Calculated properties

Al3V (I4/mmm), substitutional Al on the V sublattice paired with a single V vacancy, D022 structure; DFT (r2SCAN) (remark: not checked against measurements; uses lower magnetic states in which it wasn't relaxed); binding energy of the complex for V vacancy and Al on V's site (positive means attraction): 0.09 eV
Rh2Si (Pnma), Rh on Si's site paired with one Si vacancy; DFT-PBEsol (remark: not checked against measurements); binding energy of the complex for Si vacancy and Rh on Si's site (positive means attraction): 0.10 eV